Calculated properties

[PET-OMAD-S (machine-learned potential)] GeSe (germanium selenide), C_Ge center in a sheet, at an equibiaxial in-plane strain of +0.75%, 1 of every 16 replaced: substitution energy = 3.63 eV